{"formula": "monoclinic Zn2GeSiN4", "sg": "P2_1", "xc": "HSE06 hybrid DFT", "calculated smallest direct gap [eV]": 4.18, "ρ_calc [g cm⁻³]": 5.52, "energy relative to competing phases [meV per atom]": 6}